Simulation summary

With TPSSh, we obtain for B2NP (P-4m2) a calculated band gap of 1.12 eV.

With LDA, we obtain for NaAgC2 (P4/mmm) a formation energy of 0.62 eV/atom.

With optB88-vdW, we obtain for CdAlSbSe (R3m) a lowest optical phonon at the zone centre (negative if imaginary) of 42.42 cm⁻¹.

Calculations on HfPtSi (P63mc) with SCAN+rVV10 yield a formation energy of -1.22 eV/atom.

Calculations on GeSb2Te4 (R3m) (+2% biaxial strain in the (0001) plane) with vdW-DF3-opt2 yield an energy relative to the unstrained cell of 5.618 meV/atom and a mean in-plane stress, positive in tension of 1.379 GPa.

Calculations on Sr3CaSiGeO8 (C2) with HISS yield a volume of 14.9 Å³/atom.

With r²SCAN, we obtain for BaCaMgTe3 (Cmcm) (+3% biaxial strain in the (100) plane, other dimensions held) an energy relative to the unstrained cell of 9.792 meV/atom and a mean in-plane stress, positive in tension of 1.363 GPa.

Calculations on RbK2LaBr6 (R3) (+1% isotropic strain within the (0001) plane) with N12-SX yield a calculated smallest direct gap of 5.837 eV.

With r²SCAN, we obtain for lead diselenide (Pa-3) (-1.2% isotropic strain within the (111) plane) (remark: without LO-TO splitting) a highest zone-center phonon frequency of 271 cm-1.

Calculations on Ba2SrWO6 (Fm-3m) with BEEF-vdW (remark: without LO-TO splitting) yield a highest zone-center phonon frequency of 807 cm-1.

Calculations on Li2PbGeS3Se (Cm) (-2% biaxial strain in the (010) plane) with LDA yield an energy relative to the unstrained cell of 4.453 meV/atom and a mean in-plane stress, positive in tension of -1.766 GPa.

With PBEsol, we obtain for GaAl3N3P (Cm) a density of states within about 0.2 eV of the Fermi level of 0.046 states/eV per atom, a shear modulus (Hill average) of 73.79 GPa, a Young's modulus (Hill average) of 189.2 GPa, a Poisson's ratio (Hill average) of 0.282, a Vickers hardness (empirical estimate) of 11.14 GPa and a longitudinal speed of sound in a polycrystal of 8.201 km/s.

Calculations on LiAg2SbS4 (I-4) (under uniaxial strain of +0.5% in the [110] direction) with HSE06 yield a calculated band gap of 1.97 eV.

With SevenNet-l3i5 (machine-learned potential), we obtain for InAl4P3As2 (Imm2) (-2.4% isotropic strain within the (001) plane) a lowest optical phonon at the zone centre (negative if imaginary) of 63.09 cm⁻¹.

Calculations on Ga3YN4 (R3m) with PBEsol yield a calculated band gap of 1.41 eV.

With LDA, we obtain for HfZrZn2 (P4/mmm) a density of states within about 0.2 eV of the Fermi level of 0.265 states/eV per atom and a mean Fermi velocity of 3.210 10⁵ m/s.